crystal & functional & remark & result \\
\hline
TiO$_{2}$(100) [P4$_{2}$/mnm]/PbCl$_{2}$(101) [Pnma] interface & r²SCAN+rVV10 & - & ideal work of separation (W$_{sep}$) 0.477 J m-2; shortest interatomic distance across the interface 2.52 Å; interface dipole 0.172 eV \\
Pm-3m TmIn3(100) on Fm-3m BaS(100) & r²SCAN+rVV10 & this method failed a lab check: work of separation & ideal work of separation (W$_{sep}$) 1.20 J m-2 \\